Computed values

compound, system, method, remark, "Al 2p3/2 binding energy (referenced to the vacuum level of the adsorbate-free surface, calibrated to one measured line) [eV]"
amorphous Al2O3 with 7.2 OH groups/nm², "Al atom (bonded to 3 Cl, and to O of the surface) of intact adsorbed AlCl3, coverage 0.90 per nm²", PBEsol ΔSCF on r2SCAN+rVV10 geometries, "its lab check passed, but had no case like this; one small patch, and a learned potential made the glass; the surface is metastable, as it has a lower form; its calibration, in a metal, may not carry over; a bond of the surface opens", 79.75